Simulation summary

HSEsol gives BaGeInSi2 in Imm2, No. 44 (lattice parameters set to BaInGa2Ge values) an average DOS within approximately ±0.2 eV of the Fermi level of 0.356 states/eV per atom.
hybrid DFT (HSE06) gives YInO3 (yttrium indium oxide) in Pnma, No. 62 a CBM effective mass of 0.38 m_e.
DFT (r2SCAN) predicts that AuCdRhZn3 in I4/mmm, No. 139 has a volume of 15.4 A^3/atom.
PET-OMat-S (machine-learned potential) predicts that KRhTe2 in P-3m1 has a minimum optical phonon frequency ω_min at the Γ point (imaginary modes negative) of 83.17 cm^-1.
DFT (PBEsol) gives CaS3Sn2 in P-3m1, No. 164 a CBM effective mass of 0.19 m_e.
BEEF-vdW predicts that ordered Hf0.5Zr0.5CoAs in P-4m2, No. 115 (lattice parameters set to HfZrIr2As2 values) has a minimum optical phonon frequency ω_min at the Γ point (imaginary modes negative) of 96.90 cm^-1.
DSH+SOC gives AsK3O9Ta2 in P-3m1, No. 164 a calculated lowest direct bandgap of 5.576 eV.
DFT (PBEsol) gives CaO (calcium oxide) (strained +1.5% in shear between [110] and [001]) a strain energy per atom of 0.737 meV per atom and a shear stress component of 1.164 GPa.